Calculated properties

With PET-OMat-S (machine-learned potential), we obtain for Ba3ZrTi2O9 [P4mm] (at 10 GPa) a volume of 13.1 Å³/atom.
Calculations on ordered CaZr₀.₅Ti₀.₅O₃ [No. 225] with PBEsol yield a volume of 12.5 Å³/atom.
With PET-MAD-S 1.6+D3(BJ) (machine-learned potential), we obtain for Ca₃SSe₂ [No. 187] (P6̄m2 ordered phase, 19% dissimilar pairs) an E_form of -2.36 eV/atom.
With r²SCAN+D3(BJ), we obtain for WSeTe [P-3m1] (-1% biaxial strain in the (0001) plane) a volume of 22.6 Å³/atom.
With r2SCAN, we obtain for titanium tantalum vanadium nitride (Ti₃Ta₂VN₆) [No. 38] an E_form of -1.55 eV/atom.
Calculations on hafnium vanadium nitride (HfV₄N₅) [No. 71] (using the HfTi₄N₅ cell parameters) with PBE yield an electronic DOS in a window of about ±0.2 eV centered on the Fermi energy of 0.773 states/eV per atom.
With HSE06@PBE, we obtain for ordered Sn₀.₁Si₀.₄Ge₀.₅ [No. 8] (-3% [001] uniaxial strain) a computed lowest direct bandgap of 1.045 eV.
With PBEsol, we obtain for wurtzite cadmium(II) oxide (+2% (112̄0) biaxial strain) a unit-cell edge length a of 3.668 Å, a length of lattice vector c of 5.801 Å, a density of 6.471 g/cc, an average nearest-neighbor distance of 2.198 Å, a shortest bond length from Cd to its first coordination sphere of 2.198 Å and a d_max from Cd to its first coordination shell of 2.218 Å. Experimentally, unstrained CdO (Fm-3m) has a density of 8.15 g/cm³ (293 K, crystalline).